crystal & space group & system & method & calculated band-gap energy [eV] & experiment \\
\hline
C$_{6}$Al$_{2}$Cl$_{10}$N$_{2}$S$_{4}$ & P$\bar{1}$, triclinic & - & HSE06+D3(BJ) & 1.42 & - \\
Mn$_{3}$Si & Pm$\bar{3}$n, cubic & at 4 GPa & PBEsol+DMFT & 0.00 & Mn3Si (Fm-3m) at ambient pressure: band gap 0 eV (metallic, no gap) \\
InGaZnO$_{4}$ & R3m, rhombohedral & - & HSE06 & 3.01 & InGaZnO4 (R-3m): band gap 3.5 eV (single crystal) \\
Ge$_{2}$SeTe & Pmn2$_{1}$, orthorhombic & +2.4% biaxial strain in the (010) plane & B1WC & 1.27 & - \\